Computed values

monoclinic NbSb2(001)/orthorhombic InGaN2(010) [wurtzite (10-10)] interface, coincidence cell 2
functional: r2SCAN+rVV10
remark: this method failed a lab check: work of separation
ideal work of separation (W_sep): 2.31 J m-2

interface between Nb(110) and CaTiO3(001)
functional: r2SCAN+rVV10
remark: this method failed a lab check: a work of adhesion's change between two substrates
separation work: 2.07 J m-2
work of adhesion (capped at twice the metal surface energy): 2.07 J m-2
Young's contact angle: 99.4 °